r2SCAN on r2SCAN+rVV10 geometries predicts that a surface Ta atom (bonded to 3 N, and to N of the adsorbate; 0.1 Å above the adsorbate-free surface's top heavy atom) beside reacted SiMe2(NMe2)2 (split into C4H12NSi (on Ta) and C2H6N (on Ta)) on bare θ-TaN(0001), ending in Ta (adsorbate coverage of 1.12 per nm²) (remark: the surface is metastable, as it has a lower form; other products may be lower) has a ground-state partial charge on Ta from Bader analysis of 1.02 e and a final-state Bader charge of Ta, including the core-hole charge of 0.37 e.
r2SCAN on r2SCAN+rVV10 geometries predicts that a surface Ta atom (bonded to H and 10 Ta, and to Si of the adsorbate; 0.1 Å above the adsorbate-free surface's top heavy atom; one of 2 alike) beside the adsorbed product of the step SiH2Cl2 → SiH2Cl* + Cl* on clean Ta(110) (adsorbate coverage of 0.81 per nm²) (remark: the product may have lower forms) has a ground-state partial charge on Ta from Bader analysis of 0.20 e and a final-state Bader charge of Ta, including the core-hole charge of -0.56 e.